Simulation summary

amorphous In-Zn oxide (In:Zn = 1:2), O atom (bonded to 1 In and 3 Zn; 2.67 Å from the defect) at an O vacancy holding two H (charge 0; as two H on metals; the missing O was bonded to 1 In and 3 Zn; nearest metals Zn at 1.9 Å, Zn at 2.0 Å, In at 2.1 Å, Zn at 2.7 Å and Zn at 2.9 Å) / LAK on r2SCAN geometries (remark: such values missed their lab check; a learned potential made the glass) / quadrupole coupling C_Q of ¹⁷O -2.30 MHz